- monoclinic HfO₂ (P2₁/c, No. 14), point defect Se_O, charge 0, on the O site with 3 Hf at 2.04 to 2.14 Å, atom: Hf with 6 O at 2.03 to 2.26 Å and 1 Se at 2.65 Å, 2.6 Å from the defect: PBEsol ΔSCF on r2SCAN geometries (remark: such values missed their lab check, which had only other elements; the frozen core may make Hf's shifts 10 to 20% too large) Hf 4f BE shift vs. pristine crystal -0.07 eV